1. Ga₄SiO₈ (C2/m), N dopant on an O site, site 4i at 0.35 0 0.54: r2SCAN with HSE06 band edges (0/−) CTL above the VBM 1.69 eV, (0/−) CTL below the CBM 2.91 eV
2. Au₂Gd₅Sb (I4/mcm), (101) surface, terminated by Au over Gd: r2SCAN meta-GGA work function φ 3.40 eV
3. Pt (Fm-3m), dilute Si solute: r2SCAN meta-GGA (remark: it replaces Pt) solution energy E_sol (elemental solute reference) -1.36 eV, ΔH_sol at saturation 1.05 eV, misfit volume ΔV -2.8 Å³ per solute atom, vacancy–solute binding energy at the most strongly binding neighbor site 0.28 eV
4. CrMnCuO₄ (Imma), (011) surface, terminated by Cu over 3 O, from the bulk band edges: HSE06 hybrid DFT IP 6.98 eV
5. Ag2HgGeS4 (Pc), neutral Hg vacancy, Hg-rich: r2SCAN meta-GGA formation energy without structural relaxation 2.50 eV, change in total magnetic moment 0.0 μB
6. barium copper sulfur fluoride (P4/nmm), S-on-F antisite: HSE06 hybrid DFT (remark: further charges may be stable) (0/−) CTL above the VBM 0.12 eV, (0/−) CTL below the CBM 2.64 eV
7. MoIn₆O₁₂ (R3̄), Mn dopant on an In site, in the growth that favours it most: r2SCAN with HSE06 band edges (remark: further charges may be stable) formation energy at the VBM for charge state +4 -5.24 eV, formation energy at the VBM for charge state +3 -4.32 eV, formation energy at the VBM for charge state +2 -3.24 eV, formation energy at the VBM for charge state +1 -1.96 eV, formation energy at the VBM for charge state 0 0.19 eV
8. GeAsTe₂ (Pmmm), (111) surface, terminated by half a plane of GeTe over AsTe: r2SCAN+rVV10 direction-averaged surface stress (tensile positive) -0.4 N/m
9. PSe2 (C2/m): r2SCAN+rVV10 theoretical 1L band gap 0.87 eV, theoretical minimum direct band gap of the monolayer 1.50 eV
10. B₀.₀₆₇Bi₁.₉₃₃Te₃ (R3̄m), random-alloy phase: r2SCAN+rVV10 (remark: The cell didn't keep the structure that is given, since its atoms moved up to 1.2 Å from their sites, so its values are those of a distorted form) mixing enthalpy -3.3 meV atom⁻¹, interaction parameter Ω -0.255 eV per shared site, crystallographic density D_x 7.50 g/cm3, excess volume over the linear Vegard interpolation between end members 1.1 %
11. Mg₂SeS (R3̄m), (101̄7) surface, terminated by half a plane of S over Mg, from the bulk band edges: r2SCAN meta-GGA IP 5.72 eV
12. Ag₅YSr₂S₆ (C2/m), Zr dopant on an Y site: r2SCAN with HSE06 band edges (remark: further charges may be stable) number of unpaired electrons in the +1 charge state 0.00, number of unpaired electrons in the 0 charge state 1
13. monoclinic hafnium dioxide, La dopant on a Hf site paired with a S dopant on an O site: r2SCAN meta-GGA (remark: La_Hf–S_O(+5) may not be converged; the host may rearrange around La_Hf–S_O(+5); the host may rearrange around S_O(+6); S_O(+6) may not be converged; a level of La_Hf–S_O may be missing) complex binding energy ((La_Hf-S_O)⁵⁺ from La_Hf⁻ + S_O⁶⁺, energy cost of separating the pair) 1.81 eV
14. 4H-silicon carbide, S dopant on a C site: r2SCAN meta-GGA (2+/+) CTL above the VBM 2.08 eV, (+/0) CTL above the VBM 2.35 eV [expt.: SiC (4H, P63mc): defect level below the conduction band = 410 meV, or 0.41 eV (for S, donor, deeper level, assigned to cubic site, Hall effect)]
15. IrPdAg₂F₈ (P1̄), (010) surface, terminated by Ag over F: r2SCAN meta-GGA surface energy γ 0.29 J m⁻²
16. HZO (Pc), Ga dopant on a Hf site paired with an Y dopant on a Hf site, an ordered alloy: HSE06 hybrid DFT (remark: the host may rearrange around Ga_Hf–Y_Hf(+2); the host may rearrange around Ga_Hf(+1); the host may rearrange around Y_Hf(+1)) complex binding energy ((Ga_Hf-Y_Hf)²⁺ from Ga_Hf⁺ + Y_Hf⁺, energy cost of separating the pair) 0.96 eV